Calculated properties

## ordered Mg0.25Cd0.5Zn0.25Se [Pm]
HSEsol+SOC results
theoretical largest spacing between adjacent energy levels near the Fermi level: 1.857 eV
theoretical occupied-unoccupied gap: 1.857 eV

## CaCu3SiGe3O12 [R-3]
PBEsol+DMFT results
largest long-lived d-shell local moment in the paramagnetic state: 0.861 μ_B
maximum instantaneous local moment of a d shell: 0.939 μ_B

## ordered Ba0.5Ca0.5ZnGe (11-20) [P-3m1], slab thickness = 4.3 Å
PBEsol results
remark: doubtful: the average over energy may be far from the value at the Fermi level itself, and can even change the other way
near-Fermi-level density of states (DOS, window half-width ≈ 0.2 eV): 0.319 states/eV per atom

## CaPtPdGe2 [I-4m2]
PBEsol results
volume per atom: 18.5 Å³/atom

## ordered Sr0.5Ca0.5ZnSi [P-3m1], Si_i^{0}, 24 atoms per supercell
r2SCAN+SOC results
near-Fermi-level density of states (DOS, window half-width ≈ 0.4 eV): 0.312 states/eV per atom

## LaNi4Zn8 [C2/m]
HSE06 results
near-Fermi-level density of states (DOS, window half-width ≈ 0.4 eV): 0.433 states/eV per atom

## In4AsP3S8Se8 [C2]
PBEsol results
m_e*: 0.96 m_e

## AgAl (100) [C2/m], slab thickness = 12.2 Å
r2SCAN-L results
work function φ: 4.34 eV

## PdAu6In2 (010) [C2/m], slab thickness = 8.2 Å
HSE06 results
remark: doubtful
near-Fermi-level density of states (DOS, window half-width ≈ 0.2 eV): 0.237 states/eV per atom

## Sc7AlN8 [Pmmm], neutral N vacancy (site 4 of 4), 32-atom cell
OFR2 results
theoretical occupied-unoccupied gap: 0.000 eV

## Zr5InPb3 [P63/mcm]
PBEsol results
near-Fermi-level density of states (DOS, window half-width ≈ 0.4 eV): 0.685 states/eV per atom

## Au5Zn2Al2 (001) [C2/m], slab thickness = 10.4 Å
PBEsol results
work function φ: 4.58 eV